Simulation summary

At the r2SCAN meta-GGA level, carbon in an interstitial position in VSi$_{2}$ (vanadium disilicide) (P6$_{2}$22, #180) (lowest-energy site, C coordinated by 4 Si and 4 V, C from CH$_{4}$ with H$_{2}$ as by-product) (remark: not checked against measurements) shows a solution energy (without zero-point energy) of 4.08 eV and a solution energy (with zero-point energy) of 3.52 eV. According to RPBE//rev-vdW-DF2, AlH(CH$_{3}$)$_{2}$* on acac-precovered Al-terminated RuAl(100) (2.5 acac per nm²) (1.61 nm² cell, acac: acetylacetonate) (remark: the same calculation in rev-vdW-DF2 missed its lab check on clean surfaces; the clean surface's cell may differ in width) has a change in adsorption energy from the clean surface (positive if weaker) of 0.80 eV. At the HSE06-D3(BJ)//r2SCAN+rVV10 level, the reaction SnH3* → SnH2* + H* (decomposition of an adsorbed fragment; the group's H moves to a surface Ge atom that is bonded to its site, and its Sn atom bonds to a surface Ge atom that is bonded to its site) at neighbouring atoms of two dimers in one row (Ge-SnH3 and Ge-H) on otherwise clean Ge(001)-2×1 (2.56 nm² cell) (remark: r2SCAN+rVV10 missed its lab check on barriers; a state with two lone dangling bonds may have a lower, spin-polarized form) shows an activation barrier of 0.30 eV and a reverse barrier of 0.47 eV. At the r2SCAN meta-GGA level, iron diffusing by the vacancy mechanism in ZrSi$_{2}$ (zirconium disilicide) (Cmcm, #63) (substitutional on the Zr site, bound to V_Zr, lattice parameters c < a < b) (remark: this method missed its lab check; may not be converged with the cell's size) shows an activation energy of diffusion at a fixed vacancy concentration of 3.01 eV. At the HSE06 hybrid DFT level, H_i near the SiO$_{2}$/4H-SiC(1$\bar{1}$00) interface (5.6 Å into the 4H-SiC from interface 2, bonded to 1 C at charge +1, bonded to 4 Si at charge -1) (remark: one site in one model) shows a net spin moment (charge state +1) of 0.00 μB, a length of the H atom's shortest bond, to C (charge state +1) of 1.110 Å and an intrinsic atomic orbital (IAO) charge of the H atom (charge state +1) of 0.27 e. At the r2SCAN meta-GGA level, an ordered alloy with Ir on 1 of 16 W sites in W (Im-3m) (neutral W15Ir cell of symmetry Pm-3m) (remark: good to about 1 Å³) shows a volume change per Ir atom (from the pure host) of -1.4 Å³. At the LAK on r2SCAN geometries level, α-Ga$_{2}$O$_{3}$:Cl (R-3c) with Cl_O on 4.17% of O sites, 2.6×10²¹ cm⁻³ (periodic dopants in the neutral charge state, lattice vectors of the r2SCAN-relaxed undoped host, spin-orbit effects omitted) (remark: not checked against measurements) shows a calculated band gap of the undoped host of 3.833 eV. At the r2SCAN on HSE06 geometries level, a substitutional cobalt impurity at the aluminum site in w-aluminum nitride (charge -2, spin 1, about C1 symmetry, nucleus: Al with 4 N at 1.81 to 1.92 Å, 3.15 Å from the atom with the most spin) shows a quadrupole coupling eQVzz/h of ²⁷Al of -6.85 MHz and a net spin on the atom (in its Voronoi cell) of -0.001 electrons. According to ωB97M-V//r2SCAN+rVV10, SiMe3(NMe2) adsorbed on fluorinated bixbyite In2O3(111), with 10.1 F per nm² (molecular adsorbate, areal density 0.56 nm⁻²) (remark: not checked against measurements; one of several forms of this termination) has an adsorption energy (negative if bound) of -1.42 eV. At the ωB97M-V/SMD//B3LYP-D4 level, the intermediate in the aqueous oxidation of the Ga-As bond of Ga(OH)$_{2}$(H$_{2}$O)-AsH$_{2}$ (a cluster model of GaAs) by H$_{2}$O$_{2}$ (3 further explicit waters, etchant at 1 mol/L, multistep oxidation; at this point: with the bond whole and a new group other than water on the metal) shows a Ga-As Wiberg bond order (bond to the leaving group) of 0.98, an intrinsic atomic orbital charge on the central Ga of 1.04 e and an intrinsic atomic orbital charge on the leaving As of -0.11 e. According to DD-PBE0 on HSE06 geometries, a substitutional lanthanum impurity at the hafnium site complexed with a vacant oxygen site in HfSiO$_{4}$ (hafnium orthosilicate) (I4$_{1}$/amd, #141) (charge 0, spin 1/2, about Cs symmetry, nucleus: O with 1 Si at 1.62 Å and 2 Hf at 2.13 to 2.29 Å, 1.62 Å from the atom with the most spin, mean of 2 alike) (remark: this charge is never the stable one) has an isotropic ¹⁷O hyperfine coupling a of -33.0 MHz, an axial ¹⁷O hyperfine coupling b (A∥ = a + 2b) of -10.1 MHz, a quadrupole coupling eQVzz/h of ¹⁷O of -3.04 MHz and a net spin on the atom (in its Voronoi cell) of 0.059 electrons. At the RPBE on r2SCAN geometries level, Zr migration by the vacancy mechanism in NbC (Fm-3m) (on Nb's site, paired with a vacancy of Nb) (remark: not checked against measurements; the ideal crystal is unstable in this method) shows a solute-vacancy binding energy (positive if they attract) of -0.04 eV. According to PBEsol on HSE06 geometries, Ga on Si's site next to vanadium (V, which isn't a vacancy) on Si's site in 4H-SiC (P63mc) (4H polytype, charge -1, spin 1/2, on the hexagonal site of Si and the quasi-cubic site of Si, about Cs symmetry, nucleus: V with 4 C at 1.92 to 1.98 Å, part of the defect and with the most spin) (remark: transition-metal guests' couplings missed their lab check; the orbital term is left out, and may be large) has an isotropic ⁵¹V hyperfine coupling a of -59.2 MHz and an axial ⁵¹V hyperfine coupling b (A∥ = a + 2b) of -81.2 MHz. According to ωB97M(2) with measured sublimation enthalpies, the reaction Ni(tmeda)Cl2(g) + 1/2 Si2H6(g) → Ni(s) + tmeda(g) + SiCl2(g) + 3/2 H2(g) (tmeda: tetramethylethylenediamine) (remark: the same calculation in ωB97M-V missed its lab check) has a reaction enthalpy at 298 K of 1.32 eV. At the HISS level, Ca on Ga's site next to a vacancy of O in β-Ga2O3 (C2/m) (on the O site with 3 Ga neighbours at a mean 1.91 Å and the Ga site with 6 O neighbours at a mean 2.00 Å, net spin 1 μB at charge 0 and 0 μB at charge -1, in a metastable form at charge -1) (remark: one charge is never the lowest (negative U); such values missed their lab check) shows a vertical emission energy if radiative (electron capture at charge 0) of 0.07 eV and a vertical photoionization energy (electron release from charge -1) of 2.97 eV. According to r2SCAN+rVV10, the band of the Si-H stretch of SiH bonded to four Mo (one mode per cell) at the reacting site after the step SiH2* → SiH* + H* (earlier: SiH4 dissociates at its bond to H, then the fragment gives H to the face) on clean (110) surface of molybdenum (simulation cell of 1.1 nm²) (remark: not checked against measurements; the product may have lower forms) has an infrared intensity (per cell, field normal to the surface) of 34 km/mol. According to r2SCAN meta-GGA, an O atom (bonded to 4 Ga; 3.94 Å from the defect) at an O vacancy holding two H (charge +2; as one H on metal and a hydroxyl; the missing O was bonded to 3 Ga; nearest metals Ga at 1.8 Å, Ga at 2.1 Å, Ga at 2.1 Å, Ga at 3.1 Å and Ga at 3.6 Å) in indium gallium oxide (amorphous, 1 In per 5 Ga) (remark: such values missed their lab check; a learned potential made the glass) has a quadrupole coupling C_Q of ¹⁷O of -3.16 MHz and a field-gradient asymmetry η of 0.67. According to DD-RSH-CAM, a substitutional iridium impurity at the tin site in inverse spinel zinc orthostannate (P4$_{1}$22, #91) has a distance from the Ir atom to its nearest neighbour, O (charge -1) of 2.05 Å and a displacement of the Ir atom from the lattice site (charge -1) of 0.06 Å. At the BEEF-vdW + harmonic transition-state theory on rescaled rev-vdW-DF2 geometries and vibrations level, inward diffusion of F at the Si-terminated C49-TiSi2(021) surface (axes a < c < b, 1.2 F atoms/nm², from its most stable site up to 2.37 Å deep to that 2.37 to 4.73 Å deep) (remark: not checked against measurements; the real surface would probably be partly covered by its own adatoms; a host atom moved far off its site; metastable, as a structure with a displaced host atom lies lower; a lower route may have been missed) shows a log10 of the rate constant in s⁻¹ (200 °C) of 1.0, a log10 of the rate constant in s⁻¹ (300 °C) of 3.0 and a log10 of the rate constant in s⁻¹ (400 °C) of 4.4. At the binary-encounter-Bethe (BEB) theory on Hartree-Fock orbitals with an ωB97M-V threshold level, gaseous Cu(thd)2 (name: bis(2,2,6,6-tetramethyl-3,5-heptanedionato)copper) (remark: not checked against measurements) shows a total electron-impact ionization cross section at 10 eV of 0.518 Å², a total electron-impact ionization cross section at 12 eV of 1.38 Å², a total electron-impact ionization cross section at 15 eV of 5.20 Å², a total electron-impact ionization cross section at 20 eV of 17.1 Å², a total electron-impact ionization cross section at 30 eV of 36.2 Å² and a total electron-impact ionization cross section at 50 eV of 53.8 Å². At the rev-vdW-DF2 on r2SCAN+rVV10 geometries level, the reaction Al-O + HBr → Al-Br + H-O of one molecule with one Al-O bond in Al$_{3}$O$_{3}$N with an amorphous structure (avg. over 3 typical bond sites) (remark: the same calculation in r2SCAN+rVV10 missed its lab check on reaction energies; a learned potential made the glass; the search is unsure in glasses with a metal; many such bonds gave no path; at some sites the attacked bond doesn't fully break; at some sites it includes a lasting rearrangement of the glass) shows a reaction energy (from the free gas and the empty glass, negative if favourable) of 3.47 eV. According to GGA-PBEsol, Mg segregated to a substitutional site at the Σ5 (310)[001] STGB in fcc Cu (40-site bicrystal (narrowest width 3.6 Å, GBs 12 Å apart) with one Mg per 0.20 nm² of GB, stretched normal to the GB plane at 0 K with the lateral cell vectors frozen) (remark: not checked against measurements; usually a few % past an instability) has an ideal tensile strength (the highest normal stress) of 16.2 GPa. At the HISS level, interstitial H in amorphous In-Ga-Zn oxide (In:Ga:Zn = 2:2:1) (168-atom sample no. 4) (remark: a learned potential made the glass; the activation energy is too high, to judge by measurements) shows a long-range migration barrier from the deepest site (charge +1) of 1.30 eV. At the ωB97M-V//ωB97X-D3(BJ) level, the reactant complex of the gas-phase oxidative addition Ir(Me-amd)(CO) + SiH2Cl2 → IrH(Me-amd)(SiHCl2)(CO) (singlet; Me-amd: N,N'-dimethylacetamidinate) (remark: not checked against measurements) shows an enthalpy at 298 K relative to the separated reactants of -29.6 kJ/mol.